First-principles data

crystal; system; functional; remark; result
amorphous indium-zinc oxide (2:1 In:Zn); "O atom (bonded to 3 In and 1 Zn; 2.68 Å from the defect) at an O vacancy holding one H (charge -1; as H on metal; the missing O was bonded to 3 In and 1 Zn; nearest metals In at 1.8 Å, In at 2.0 Å, Zn at 2.1 Å, In at 3.2 Å and In at 3.4 Å)"; LAK on r²SCAN geometries; "such values missed their lab check; a learned potential made the glass; it may ionize in a larger cell; metals trap two of the electrons, and in HSE06 such forms are almost never as stable as charge +1; includes a lasting rearrangement of the glass"; C_Q (e²qQ/h) of ¹⁷O -1.30 MHz
[Al(HSO3)(OH)(H2O)4]⁺(aq); "octahedral, singlet, ligand bound by 1 O, protonated at O; ligand, in any protonation state: sulfite"; ωB97M-V/SMD//B3LYP-D4 with no outer waters; -; "orbital energy of the HOMO -9.941 eV; E_LUMO (possibly a diffuse state) 0.415 eV; implicit-solvent free energy of solvation -423.6 kJ/mol; molecular dipole moment referenced to the center of mass 19.72 D"